DFT results

* monoclinic HfO2 (P21/c), Al on Hf's site next to a vacancy of O, charge +2, spin 1/2, on the O site with 3 Hf at a mean 2.08 Å, about C1 symmetry, nucleus: Hf with 6 O at 2.02 to 2.18 Å, 2.13 Å from the atom with the most spin: DFT-HSE06 (remark: the isotropic part lacks core polarization) isotropic ¹⁷⁷Hf hyperfine coupling a -22.6 MHz, axial ¹⁷⁷Hf hyperfine coupling b (A∥ = a + 2b) -0.80 MHz